crystal & symmetry & case & method & remark & result \\
\hline
Sn$_2$Pd$_2$Nd & I4/mmm, no. 139 & -1% uniaxial strain parallel to [100] & PBEsol & doubtful & density of states within about 0.2 eV of the Fermi energy 2.078 states/eV per atom; DOS spin polarization near E$_{F}$ 68.15 % \\
PtZrSe$_{3}$Te & Pm & uniaxial strain ε = -0.75% along [001] & LDA & - & density of states within about 0.2 eV of the Fermi energy 0.197 states/eV per atom \\
LaGa$_{2}$ & P6/mmm & - & PBEsol+SOC & - & density of states within about 0.2 eV of the Fermi energy 0.588 states/eV per atom; average Fermi velocity 4.360 10⁵ m/s \\
Pd$_{3}$Cu$_{7}$ & C2/m & uniaxial strain ε = +2.4% along [001] & r2SCAN & - & density of states within about 0.2 eV of the Fermi energy 0.309 states/eV per atom; E(ε) − E(0) 3.525 meV atom⁻¹; uniaxial tensile stress (negative in compression) 3.428 GPa \\
Sc$_{2}$Zn$_{2}$SiGe & P$\bar{6}$m2 & - & PBEsol & - & density of states within about 0.2 eV of the Fermi energy 0.416 states/eV per atom \\
TiMo4Co & C2/m & - & PBEsol & - & density of states within about 0.2 eV of the Fermi energy 0.957 states/eV per atom; DOS spin polarization near E$_{F}$ 5.28 %; maximum site-projected spin moment 1.239 Bohr magnetons \\
MnCo$_{2}$Ga$_{3}$ & P4/mmm & under 12 GPa pressure & rSCAN & - & density of states within about 0.2 eV of the Fermi energy 0.331 states/eV per atom; DOS spin polarization near E$_{F}$ -0.64 %; maximum site-projected spin moment 2.557 Bohr magnetons \\
MnFe$_{2}$PtPd$_{2}$ & C2/m & - & PBEsol & - & density of states within about 0.2 eV of the Fermi energy 0.702 states/eV per atom; DOS spin polarization near E$_{F}$ -38.49 %; maximum site-projected spin moment 3.495 Bohr magnetons \\
CsCl-type RhIn & - & +0.5% equibiaxial strain in (110) & r2SCAN+rVV10 & - & density of states within about 0.2 eV of the Fermi energy 0.574 states/eV per atom; average Fermi velocity 3.929 10⁵ m/s; E(ε) − E(0) 0.456 meV atom⁻¹; half-trace of the in-plane stress tensor (compression negative) 1.103 GPa \\
MoSe$_{3}$ & P6$_{3}$22 & - & r2SCAN & doubtful: the cell's symmetry or starting geometry may have kept it from a lower structure & density of states within about 0.2 eV of the Fermi energy 0.675 states/eV per atom \\
Hf$_{4}$MnFe$_{3}$ & P4/mmm & under 8 GPa pressure & LDA & - & density of states within about 0.2 eV of the Fermi energy 0.617 states/eV per atom; maximum site-projected spin moment 0.000 Bohr magnetons \\
NbPd & P2/m & - & BLYP & - & density of states within about 0.2 eV of the Fermi energy 0.750 states/eV per atom \\
BaAg$_{2}$Al & Cmcm & - & BEEF-vdW & - & density of states within about 0.2 eV of the Fermi energy 0.698 states/eV per atom \\
W$_{2}$B & I4/mcm & - & optB88-vdW & - & density of states within about 0.2 eV of the Fermi energy 0.589 states/eV per atom \\
LaNiBi$_{2}$ & P4/nmm & - & rMS-RPBEl & - & density of states within about 0.2 eV of the Fermi energy 0.659 states/eV per atom \\
V$_{2}$Cu$_{3}$Ni$_{3}$ & Pmmm & - & TASK & - & density of states within about 0.2 eV of the Fermi energy 1.038 states/eV per atom; DOS spin polarization near E$_{F}$ 90.86 %; maximum site-projected spin moment 2.167 Bohr magnetons \\
Mo$_{2}$SnS$_{6}$ & P$\bar{3}$m1 & - & rev-vdW-DF2 & - & density of states within about 0.2 eV of the Fermi energy 0.285 states/eV per atom \\
Y2Zn2Cu & C2/m & - & HISS & - & density of states within about 0.2 eV of the Fermi energy 0.473 states/eV per atom \\
AlIrLi$_{2}$ & I4/mmm & constrained to the MgIrLi$_{2}$ lattice & SG4 & doubtful & density of states within about 0.2 eV of the Fermi energy 0.393 states/eV per atom; average Fermi velocity 6.498 10⁵ m/s \\
Ge & Im$\bar{3}$m & - & r2SCAN & - & density of states within about 0.2 eV of the Fermi energy 0.469 states/eV per atom; average Fermi velocity 16.52 10⁵ m/s \\
MgTaPtAu & P4mm & - & LDA & - & density of states within about 0.2 eV of the Fermi energy 0.544 states/eV per atom; average Fermi velocity 5.514 10⁵ m/s \\
Ni$_{3}$AgSn$_{2}$Sb & Cm & (100) in-plane biaxial strain of +3%, no out-of-plane cell relaxation & optB86b-vdW & - & density of states within about 0.2 eV of the Fermi energy 0.494 states/eV per atom \\
IrGe$_{2}$ & C2/m & - & TM & - & density of states within about 0.2 eV of the Fermi energy 0.324 states/eV per atom \\
HfNi2Ru4Zn & Amm2 & -0.75% biaxial strain in the (001) plane & r2SCAN+rVV10 & - & density of states within about 0.2 eV of the Fermi energy 0.868 states/eV per atom; E(ε) − E(0) 1.653 meV atom⁻¹; half-trace of the in-plane stress tensor (compression negative) -2.577 GPa \\
HoSH & P$\bar{6}$m2 & - & PBEsol & - & density of states within about 0.2 eV of the Fermi energy 2.304 states/eV per atom; average Fermi velocity 0.345 10⁵ m/s; DOS spin polarization near E$_{F}$ -97.75 %; maximum site-projected spin moment 3.796 Bohr magnetons \\
TiNb$_{2}$Si$_{2}$ & P4/mbm & -1.5% equibiaxial strain in (001) & LDA & - & density of states within about 0.2 eV of the Fermi energy 0.287 states/eV per atom \\
Ag$_{5}$Pd$_{3}$ & P2/m & constrained to the Ag$_{5}$Cu$_{3}$ lattice & r2SCAN+rVV10 & - & density of states within about 0.2 eV of the Fermi energy 0.324 states/eV per atom \\
Ba$_{2}$IrO$_{4}$ & I4/mmm & (001) in-plane biaxial strain of +2%, no out-of-plane cell relaxation & HSE06 & - & density of states within about 0.2 eV of the Fermi energy 0.435 states/eV per atom; E(ε) − E(0) 12.44 meV atom⁻¹; half-trace of the in-plane stress tensor (compression negative) 6.035 GPa \\
AgKIn$_{2}$O$_{2}$ & Cm & - & optB88-vdW & doubtful: it relaxed to a cell whose proportions differ from the given one's by over 8% & density of states within about 0.2 eV of the Fermi energy 0.204 states/eV per atom \\
BaLaSn$_{2}$O$_{6}$ & P4/mmm & - & MS-B86bl & doubtful & density of states within about 0.2 eV of the Fermi energy 0.339 states/eV per atom \\
CaAg$_{2}$Si$_{2}$ & I4/mmm & +2.4% equibiaxial strain in (100) & r2SCAN & - & density of states within about 0.2 eV of the Fermi energy 0.284 states/eV per atom; E(ε) − E(0) 11.22 meV atom⁻¹; half-trace of the in-plane stress tensor (compression negative) 3.714 GPa \\
Sr2IrPt & R3m & on the lattice of Sr2IrNi & LDA & - & density of states within about 0.2 eV of the Fermi energy 0.952 states/eV per atom; average Fermi velocity 3.303 10⁵ m/s \\